{"formula": "Lu2Cu2In(101)", "sg": "P4/mbm", "case": "9.8 Å thick layer", "xc": "hybrid DFT (HSE06)", "remark": "doubtful: it includes the strain energy of another functional's geometry", "surface energy [J/m2]": 1.34}